Compound; Case; Theory; Remark; Shortest Mo-Mo bond distance [Å]; Longest Mo–Mo bond length [Å]; Mo–C bond length to the adsorbate [Å]; Mo–Al bond length to the adsorbate [Å]
bare Mo(110); "surface Mo atom (bonded to 10 Mo, and to C and Al of the adsorbate; 0.1 Å above the adsorbate-free surface's top heavy atom; one of 3 alike) beside intact adsorbed AlMe3, coverage 0.89 per nm²"; r2SCAN+rVV10; at best metastable, as a reacted form is lower; 2.70; 3.24; 2.64; 2.72